DFT results

HSE06 on r2SCAN+rVV10 geometries gives a bilayer of GaSe-type GaInS2 (S-In-Ga-S from the bottom) on ZrS2 in AbC BccB stacking (sites lettered from the bottom, anions in capitals, strained to a common lattice) (remark: not checked against measurements) a calculated E_gap of 1.9 eV.